## Nb3Mn20C6 (space group Fm-3m), (111) surface
DFT-r2SCAN results
work function φ: 3.98 eV

## Mn2Fe5 (-111) surface (space group No. 2)
DFT-r2SCAN results
work function φ: 3.95 eV

## Na2HgSn (100) surface (space group No. 63)
r2SCAN+rVV10 results
work function φ: 2.71 eV

## AgNiPd3Se4 (101) surface (space group No. 4), no spin
DFT-r2SCAN results
work function φ: 5.23 eV